Computed values

Mo(110), with half a layer of O in threefold hollows (2×1), surface Mo atom (bonded to 14 Mo; 3.4 Å below the surface's top heavy atom; one of 16 alike) | r2SCAN ΔSCF on r2SCAN+rVV10 geometries | Mo 3d5/2 core-level binding energy (CLBE, Fermi-level reference, aligned to one measured peak): 228.01 eV | Mo 3d5/2 core-level shift with respect to the substrate line: 0.11 eV | initial-state part of BE(Mo 3d5/2) − BE(substrate Mo 3d5/2): 0.04 eV | Mo 3d5/2 XPS shift due to final-state effects, measured from the substrate's own peak: 0.07 eV